DFT results

Compound; System; Theory; Remark; Result
Cu₂O(111) (clean surface); "Si atom (in H2ISi; bonded to 2 H and I, and to O of the surface) of reacted SiH2I2 (split into H2ISi (on Cu and O) and I (on Cu)), coverage 0.81 × 10¹⁴ cm⁻²"; PBEsol ΔSCF on r²SCAN+rVV10 geometries; "not checked against measurements; another termination may be more stable; the surface is metastable, as it has a lower form; includes a rearrangement of the slab; other products may be lower; less sure, as electrons probably drifted into a level that the hole pulls down"; chemical shift of the silicon 2p3/2 binding energy relative to Si with 2 H and 2 I neighbours in SiH₂I₂ vapour -1.08 eV
TMS-functionalized α-cristobalite SiO₂(101) with 2.4 O-TMS and 2.4 OH per nm²; Si atom (bonded to 2 F, and to O of the surface) of intact adsorbed SiF2, coverage 0.61 × 10¹⁴ cm⁻²; HSE06 ΔSCF on r²SCAN+rVV10 geometries; "not checked against measurements; one of several forms of this termination; at best metastable, as a reacted form is lower"; ΔBE(Si 2p3/2) vs. gas-phase SiF₂ (reference Si bonded to 2 F) -2.71 eV